Relaxed structures from a DFT study of interstitial Li at the perfect screw dislocation in GaAs (F-43m)

They can include metastable forms and reference structures, such as a clean host or a free molecule. Learned potentials proposed many of the starting structures, and made any amorphous part.

The defect in the dipole's cell (As288Ga288Li, charge -1), relaxed in r2SCAN:
577
Lattice="21.2493 -19.6576 2.0034 20.655 19.6576 -2.0062 0 0 16.0337" pbc="T T T"
Ga 30.106 10.239 -0.967
Ga 13.839 6.892 -0.676
As 13.841 9.344 -0.744
As 27.77 9.486 -0.749
As 25.46 6.189 -0.56
Ga 16.156 10.177 -0.596
Ga 23.126 10.259 -0.566
As 16.154 12.63 -0.557
Ga 25.431 13.558 -0.591
As 18.512 6.12 -0.502
Ga 20.823 6.962 -0.485
As 20.812 9.417 -0.527
As 23.116 12.716 -0.504
Ga 18.461 13.473 -0.47
Ga 18.541 3.668 -0.357
As 18.439 15.926 -0.319
Ga 20.735 16.782 -0.291
Ga 40.738 0.396 0.028
As 20.655 19.23 -0.018
Ga 5.79 0.483 0.117
Ga 29.901 0.618 0.064
As 25.683 -3.663 0.374
Ga 14.122 -2.955 0.383
As 5.687 2.923 0.387
Ga 35.967 3.594 0.442
Ga 27.999 -2.831 0.456
As 33.656 2.725 0.613
Ga 8.002 3.698 0.62
As 11.853 -3.881 0.695
As 8.009 6.164 0.732
As 30.404 -6.96 0.828
Ga 11.811 -6.296 0.776
Ga 31.289 6.954 0.909
As 10.335 9.405 0.98
As 31.292 9.413 0.984
As 9.459 -6.964 1.123
Ga 10.329 6.945 1.061
Ga 32.73 -6.197 1.163
As 32.738 -3.747 1.192
As 28.941 6.261 1.21
Ga 12.664 10.187 1.212
As 12.726 2.784 1.33
Ga 28.959 3.837 1.288
Ga 26.613 10.288 1.299
As 15.017 6.09 1.374
As 17.325 9.377 1.427
As 24.296 9.456 1.424
As 26.615 12.748 1.369
Ga 14.975 13.456 1.43
Ga 7.041 -2.768 1.53
Ga 15.03 3.633 1.521
As 21.99 6.155 1.529
Ga 17.332 6.922 1.477
Ga 24.301 7 1.453
Ga 19.637 10.216 1.477
As 19.625 12.67 1.529
Ga 21.934 13.513 1.525
As 4.741 -3.64 1.588
Ga 35.04 -2.932 1.57
As 26.669 2.915 1.573
As 10.711 -0.568 1.661
As 19.711 2.848 1.684
Ga 22.015 3.699 1.671
As 21.899 15.966 1.684
As 34.912 -0.497 1.925
Ga 12.944 0.37 1.918
Ga 26.644 0.451 1.91
As 17.499 -0.456 2.028
As 24.366 -0.393 1.991
Ga 2.277 0.436 2.011
Ga 19.791 0.401 1.979
Ga 37.22 0.354 2.002
As 6.959 -0.333 2.099
As 20.005 -16.812 2.301
Ga 22.305 -15.957 2.312
As 22.202 -3.691 2.286
Ga 17.57 -2.907 2.276
Ga 24.509 -2.836 2.328
As 22.28 -13.503 2.447
As 19.922 -6.99 2.441
Ga 22.233 -6.144 2.444
As 15.269 -3.754 2.404
As 37.157 2.798 2.397
Ga 4.531 3.732 2.409
Ga 17.62 -12.751 2.496
Ga 24.591 -12.665 2.518
As 17.617 -10.29 2.545
As 24.588 -10.209 2.545
Ga 19.931 -9.448 2.493
Ga 15.279 -6.208 2.541
Ga 30.193 0.607 2.515
As 15.304 -13.593 2.596
As 26.902 -6.915 2.596
As 29.246 -3.646 2.567
Ga 10.611 -2.913 2.615
Ga 26.901 -9.365 2.674
As 9.174 3.014 2.722
Ga 12.967 -9.479 2.763
As 12.969 -7.028 2.776
Ga 29.228 -6.1 2.765
Ga 32.476 3.634 2.758
As 32.478 6.101 2.839
Ga 30.114 10.243 3.043
Ga 9.075 0.609 3.07
As 11.522 6.111 3.134
As 33.911 -7.021 3.204
Ga 8.289 -6.099 3.192
Ga 31.576 -2.908 3.151
As 30.14 2.969 3.221
Ga 11.522 3.644 3.229
Ga 13.841 6.921 3.334
Ga 27.784 7.007 3.271
As 13.832 9.38 3.264
As 27.784 9.464 3.271
As 8.315 -3.628 3.365
As 25.469 6.186 3.448
Ga 16.151 10.194 3.412
Ga 23.12 10.253 3.444
As 16.141 12.648 3.449
Ga 25.425 13.551 3.412
As 18.503 6.111 3.504
Ga 20.815 6.956 3.521
As 20.807 9.412 3.48
As 23.112 12.708 3.502
Ga 18.451 13.485 3.539
As 36.207 -3.751 3.577
As 16.217 2.808 3.584
Ga 25.497 3.73 3.566
Ga 38.507 -2.907 3.699
Ga 3.542 -2.834 3.651
As 23.191 2.885 3.691
Ga 18.528 3.655 3.65
As 18.421 15.939 3.689
Ga 20.721 16.789 3.72
As 28.003 -0.301 3.875
As 31.576 -0.664 3.957
As 38.434 -0.458 3.967
As 3.386 -0.395 3.995
As 20.968 -0.425 4
Ga 33.78 0.285 4.049
Ga 16.26 0.37 3.968
Ga 23.252 0.435 3.972
Ga 40.726 0.395 4.014
As 20.634 19.238 3.999
As 13.933 -0.484 4.069
Ga 5.652 0.44 4.078
As 23.478 -16.772 4.293
Ga 18.81 -16.008 4.335
As 18.739 -3.73 4.292
Ga 21.04 -2.876 4.261
Ga 18.761 -6.184 4.44
As 25.721 -3.631 4.383
Ga 14.077 -2.929 4.39
Ga 28.035 -2.741 4.435
As 5.709 2.909 4.396
As 18.795 -13.549 4.479
As 25.761 -13.472 4.528
Ga 21.107 -12.701 4.46
As 21.103 -10.243 4.499
Ga 23.419 -9.398 4.533
As 16.453 -7.025 4.53
As 23.415 -6.94 4.472
Ga 35.952 3.599 4.47
Ga 14.145 -12.768 4.648
Ga 16.456 -9.481 4.567
Ga 25.734 -6.089 4.559
Ga 28.075 -12.647 4.697
As 14.145 -10.314 4.716
As 28.078 -10.195 4.701
As 11.744 -3.664 4.681
As 33.651 2.733 4.651
Ga 7.996 3.837 4.679
As 30.414 -6.948 4.837
Ga 11.759 -6.15 4.776
As 7.988 6.259 4.755
Ga 30.404 -9.402 4.929
Ga 31.295 6.927 4.915
As 10.338 9.423 4.987
As 31.289 9.392 4.989
As 9.451 -6.949 5.139
Ga 10.333 6.965 5.066
Ga 32.755 -6.213 5.191
As 32.753 -3.792 5.222
As 28.97 6.153 5.227
Ga 12.663 10.203 5.241
Ga 26.605 10.285 5.299
As 12.718 2.733 5.367
Ga 28.976 3.687 5.361
As 15.011 6.072 5.376
As 17.323 9.374 5.428
As 24.292 9.446 5.431
As 26.6 12.738 5.376
Ga 7.059 -2.81 5.504
Ga 15.026 3.608 5.535
As 21.987 6.153 5.533
Ga 17.326 6.916 5.482
Ga 24.299 6.988 5.459
Ga 19.636 10.217 5.482
As 19.629 12.673 5.529
Ga 14.976 13.458 5.452
Ga 21.939 13.519 5.528
As 4.745 -3.654 5.588
Ga 35.034 -2.931 5.592
Li 30.06 0.533 5.617
As 26.649 2.915 5.587
Ga 9.039 0.557 5.674
As 19.711 2.847 5.685
Ga 22.015 3.699 5.669
As 21.91 15.975 5.682
Ga 26.752 0.465 5.85
Ga 19.782 0.397 5.945
As 17.498 -0.465 5.969
As 35.033 -0.493 5.992
As 6.831 -0.389 6.027
As 24.446 -0.389 5.997
Ga 37.295 0.351 6.026
Ga 12.846 0.328 6.131
Ga 2.272 0.438 6.052
As 19.997 -16.813 6.303
Ga 22.299 -15.963 6.314
As 22.214 -3.686 6.299
Ga 17.561 -2.913 6.267
Ga 24.524 -2.836 6.331
As 15.261 -3.764 6.384
As 37.176 2.798 6.404
Ga 4.527 3.731 6.389
As 22.284 -13.506 6.452
Ga 17.617 -12.748 6.509
Ga 24.596 -12.66 6.525
Ga 19.932 -9.444 6.504
As 19.926 -6.987 6.455
Ga 15.276 -6.218 6.535
Ga 22.239 -6.142 6.453
As 15.305 -13.59 6.617
As 17.618 -10.287 6.559
As 24.592 -10.205 6.552
As 26.914 -6.914 6.601
As 29.259 -3.613 6.58
Ga 12.96 -9.488 6.737
Ga 26.912 -9.373 6.676
As 12.958 -7.032 6.722
As 9.169 2.871 6.653
Ga 29.237 -6.073 6.768
Ga 10.608 -3.016 6.827
Ga 32.42 3.589 6.794
As 32.459 6.072 6.859
Ga 30.106 10.227 7.046
As 10.693 -0.591 7.084
As 11.507 6.104 7.134
Ga 8.267 -6.11 7.211
Ga 31.595 -2.884 7.174
Ga 11.478 3.642 7.202
Ga 27.779 7.003 7.246
As 33.908 -7.003 7.25
As 31.708 -0.484 7.265
As 30.124 2.766 7.336
Ga 13.839 6.894 7.335
As 13.841 9.347 7.261
As 27.777 9.455 7.259
As 8.271 -3.652 7.403
Ga 16.155 10.179 7.418
Ga 23.124 10.259 7.448
Ga 25.429 13.56 7.422
As 18.51 6.12 7.51
As 25.467 6.173 7.452
Ga 20.821 6.962 7.528
As 20.811 9.418 7.486
As 16.154 12.632 7.453
As 23.115 12.716 7.509
Ga 18.461 13.475 7.544
As 36.205 -3.751 7.6
As 16.24 2.811 7.597
Ga 25.485 3.716 7.6
Ga 38.502 -2.906 7.722
Ga 3.557 -2.824 7.651
As 23.175 2.883 7.694
Ga 18.539 3.668 7.654
As 18.439 15.929 7.69
Ga 20.736 16.784 7.723
Ga 23.23 0.432 7.946
As 38.434 -0.459 8.015
As 3.484 -0.381 8.006
As 20.932 -0.424 7.989
As 27.825 -0.391 7.992
Ga 16.423 0.376 7.965
Ga 40.716 0.397 8.04
As 20.657 19.233 7.987
As 14.183 -0.508 8.053
Ga 33.803 0.313 8.068
Ga 5.787 0.484 8.13
As 23.47 -16.768 8.302
Ga 18.817 -16.002 8.344
As 18.722 -3.724 8.296
Ga 21.026 -2.873 8.262
Ga 18.75 -6.18 8.446
As 25.697 -3.663 8.4
Ga 14.119 -2.958 8.397
As 5.686 2.923 8.402
As 18.802 -13.546 8.485
As 25.763 -13.471 8.538
Ga 21.111 -12.702 8.464
As 21.106 -10.247 8.506
Ga 23.419 -9.405 8.541
As 16.438 -7.02 8.539
As 23.41 -6.952 8.481
Ga 28.011 -2.814 8.472
Ga 35.977 3.616 8.468
Ga 16.442 -9.479 8.576
Ga 25.726 -6.113 8.565
Ga 8.001 3.697 8.635
Ga 14.123 -12.763 8.66
Ga 28.071 -12.626 8.74
As 14.121 -10.295 8.724
As 28.078 -10.177 8.726
As 11.851 -3.885 8.71
Ga 30.049 0.386 8.71
As 33.68 2.757 8.664
As 8.008 6.163 8.747
As 30.413 -6.932 8.846
Ga 11.809 -6.301 8.791
Ga 30.41 -9.395 8.941
Ga 31.287 6.94 8.919
As 10.337 9.401 8.993
As 31.288 9.402 9
As 9.458 -6.974 9.137
Ga 10.329 6.942 9.075
Ga 32.731 -6.147 9.221
As 28.943 6.223 9.224
Ga 12.672 10.165 9.226
As 32.716 -3.683 9.292
As 12.726 2.782 9.345
Ga 28.95 3.786 9.295
Ga 26.613 10.283 9.3
As 15.019 6.085 9.384
As 17.327 9.373 9.439
As 24.296 9.452 9.435
As 26.614 12.744 9.377
Ga 7.04 -2.768 9.545
Ga 15.031 3.629 9.533
As 21.989 6.153 9.539
Ga 17.333 6.919 9.49
Ga 24.302 6.994 9.462
Ga 19.638 10.214 9.491
As 19.629 12.668 9.541
Ga 14.99 13.439 9.452
Ga 21.936 13.513 9.538
As 4.739 -3.638 9.601
Ga 35.036 -2.936 9.617
As 26.655 2.893 9.6
As 10.711 -0.57 9.677
As 19.706 2.847 9.695
Ga 22.008 3.697 9.679
As 21.903 15.966 9.696
Ga 12.945 0.367 9.933
Ga 26.603 0.424 9.918
As 17.493 -0.457 10.036
As 34.982 -0.493 10.027
As 24.331 -0.403 10.005
Ga 2.278 0.438 10.021
Ga 19.784 0.399 9.979
As 6.958 -0.333 10.112
Ga 37.27 0.371 10.062
As 20.002 -16.809 10.313
Ga 22.304 -15.955 10.326
As 22.193 -3.696 10.302
Ga 17.567 -2.909 10.288
Ga 24.496 -2.843 10.337
As 15.266 -3.756 10.419
As 37.18 2.816 10.416
Ga 4.531 3.73 10.424
As 22.282 -13.5 10.462
Ga 17.626 -12.743 10.513
Ga 24.593 -12.661 10.533
Ga 19.932 -9.446 10.508
As 19.921 -6.99 10.457
Ga 22.231 -6.148 10.459
As 15.313 -13.578 10.617
As 17.62 -10.285 10.562
As 24.594 -10.203 10.561
As 26.913 -6.901 10.617
Ga 15.276 -6.21 10.555
As 29.266 -3.612 10.618
Ga 10.61 -2.915 10.63
Ga 26.908 -9.356 10.692
As 9.174 3.011 10.737
Ga 12.962 -9.484 10.778
As 12.966 -7.032 10.791
Ga 29.246 -6.083 10.79
Ga 32.487 3.653 10.774
As 32.474 6.116 10.865
Ga 9.075 0.607 11.084
As 11.523 6.104 11.149
Ga 30.111 10.246 11.054
As 33.931 -7.048 11.216
Ga 8.288 -6.101 11.205
Ga 29.934 0.668 11.159
Ga 11.523 3.639 11.244
Ga 31.579 -2.904 11.337
As 30.122 3.075 11.306
Ga 13.846 6.904 11.349
Ga 27.774 7.019 11.269
As 13.842 9.357 11.275
As 27.779 9.473 11.275
As 8.314 -3.63 11.38
Ga 16.158 10.179 11.429
Ga 25.426 13.549 11.424
As 18.504 6.109 11.52
As 25.463 6.187 11.46
Ga 20.816 6.954 11.536
As 20.808 9.41 11.495
Ga 23.122 10.251 11.456
As 16.156 12.632 11.466
As 23.113 12.707 11.516
As 36.235 -3.768 11.594
As 16.216 2.808 11.601
Ga 25.479 3.73 11.583
Ga 18.464 13.476 11.555
Ga 38.53 -2.913 11.72
Ga 3.545 -2.833 11.665
As 23.174 2.887 11.702
Ga 18.528 3.653 11.666
As 18.44 15.929 11.705
Ga 20.736 16.786 11.737
As 38.489 -0.462 11.996
As 3.387 -0.394 12.007
As 20.937 -0.429 12.008
As 27.833 -0.338 11.959
Ga 16.262 0.37 11.983
Ga 23.207 0.438 11.976
Ga 40.768 0.399 12.036
As 20.657 19.235 12.022
As 13.934 -0.484 12.085
Ga 5.653 0.439 12.092
Ga 33.909 0.367 12.109
As 23.478 -16.771 12.306
As 18.73 -3.731 12.307
Ga 21.029 -2.878 12.275
Ga 18.829 -15.999 12.354
As 25.688 -3.641 12.405
Ga 14.077 -2.929 12.405
As 31.666 -0.567 12.351
As 5.707 2.907 12.412
As 18.803 -13.542 12.496
As 25.76 -13.474 12.544
Ga 21.113 -12.698 12.477
As 21.104 -10.242 12.515
Ga 23.419 -9.401 12.549
As 16.45 -7.023 12.546
As 23.409 -6.944 12.489
Ga 18.758 -6.184 12.455
Ga 27.996 -2.778 12.471
Ga 35.992 3.629 12.482
Ga 16.456 -9.478 12.583
Ga 25.725 -6.1 12.576
Ga 14.145 -12.76 12.665
Ga 28.074 -12.653 12.713
As 14.144 -10.308 12.734
As 28.077 -10.202 12.718
As 11.743 -3.664 12.696
As 33.686 2.787 12.672
Ga 7.995 3.832 12.695
Ga 11.758 -6.149 12.791
As 7.986 6.253 12.771
Ga 30.405 -9.422 12.945
As 30.414 -6.968 12.857
Ga 31.28 6.95 12.93
As 10.34 9.407 13.003
As 31.287 9.41 13.006
Ga 10.333 6.953 13.082
As 9.45 -6.947 13.153
Ga 32.768 -6.296 13.203
As 32.809 -3.878 13.261
As 28.938 6.228 13.252
Ga 12.674 10.163 13.253
Ga 26.603 10.29 13.311
As 12.719 2.733 13.385
Ga 28.922 3.786 13.35
As 15.013 6.069 13.398
As 17.326 9.369 13.449
As 24.291 9.449 13.446
As 26.6 12.742 13.391
Ga 7.06 -2.81 13.52
As 21.986 6.154 13.55
Ga 17.329 6.911 13.502
Ga 24.297 6.993 13.474
Ga 19.64 10.212 13.5
Ga 14.989 13.437 13.465
Ga 21.943 13.516 13.547
As 4.746 -3.655 13.602
Ga 35.08 -2.963 13.608
As 26.627 2.93 13.604
Ga 15.028 3.606 13.555
As 19.633 12.668 13.55
Ga 9.039 0.555 13.69
As 19.708 2.848 13.704
Ga 22.011 3.7 13.689
As 21.915 15.971 13.703
Ga 26.643 0.48 13.896
As 17.495 -0.463 13.989
As 35.134 -0.516 13.985
As 6.83 -0.389 14.044
As 24.365 -0.385 14.005
Ga 19.777 0.398 13.967
Ga 37.378 0.367 14.049
Ga 12.849 0.328 14.149
Ga 2.288 0.437 14.073
As 20.011 -16.81 14.321
Ga 22.309 -15.961 14.332
As 22.197 -3.688 14.316
Ga 17.56 -2.911 14.286
As 15.26 -3.761 14.402
Ga 24.498 -2.828 14.35
As 37.194 2.804 14.418
Ga 4.529 3.728 14.408
As 22.287 -13.506 14.47
Ga 17.629 -12.737 14.525
Ga 24.596 -12.664 14.543
Ga 19.934 -9.441 14.521
As 19.923 -6.986 14.471
Ga 22.234 -6.143 14.47
As 15.316 -13.569 14.634
As 17.622 -10.279 14.576
As 24.588 -10.211 14.569
As 26.898 -6.932 14.619
Ga 15.276 -6.215 14.552
As 29.22 -3.664 14.594
Ga 26.906 -9.388 14.694
As 12.959 -7.025 14.739
As 9.169 2.869 14.67
Ga 12.96 -9.479 14.754
Ga 29.223 -6.121 14.789
Ga 10.609 -3.015 14.844
Ga 32.44 3.638 14.795
As 31.646 -0.597 14.906
As 32.458 6.106 14.87
Ga 31.565 -3.031 15.146
As 10.695 -0.59 15.101
Ga 8.268 -6.107 15.227
Ga 11.478 3.641 15.22
As 11.507 6.102 15.154
As 33.929 -7.054 15.256
As 30.098 2.94 15.287
Ga 27.761 7.045 15.276
As 8.271 -3.65 15.42
As 36.231 -3.771 15.616
As 16.242 2.814 15.619
Ga 25.479 3.733 15.617
Ga 38.524 -2.916 15.733
Ga 3.561 -2.827 15.67
As 23.174 2.888 15.716
As 27.72 -0.411 15.942
Ga 33.798 0.306 15.915
As 38.466 -0.47 16.038
As 3.489 -0.383 16.03
As 20.922 -0.421 16.018
Ga 16.427 0.378 15.99
Ga 23.215 0.437 15.982
As 14.185 -0.505 16.074
As 23.474 -16.77 16.322
As 18.721 -3.723 16.316
Ga 21.024 -2.871 16.285
Ga 18.836 -15.996 16.362
As 18.806 -13.542 16.502
Ga 21.115 -12.701 16.483
As 21.105 -10.246 16.523
As 23.405 -6.953 16.497
Ga 18.75 -6.178 16.465
As 25.762 -13.474 16.557
Ga 16.446 -9.474 16.594
Ga 23.417 -9.406 16.559
As 16.439 -7.017 16.556
Ga 25.719 -6.116 16.582
Ga 14.129 -12.75 16.676
As 14.124 -10.285 16.741
As 28.074 -10.187 16.744
Ga 28.069 -12.634 16.757
Ga 30.408 -9.417 16.957
